DFT results

r2SCAN+rVV10 predicts that rhodium (100) surface, bare before adsorption, with 10.5 × 10¹⁴ S atoms/cm² adsorbed (1.15 nm² supercell) (remark: a rebuilt layer, which a real surface needn't reach; from a provisional projection; its electronic state is in doubt; r2SCAN+rVV10's magnetism here may be an artefact) has an average ICOHP per intact Rh–Rh back bond before the surface is modified, for a lifted surface Rh that goes on to bind 4 added S of -1.44 eV and a ⟨ICOHP⟩ of intact backbonds to Rh after modification (lifted surface Rh bound to 4 added S) of -0.65 eV.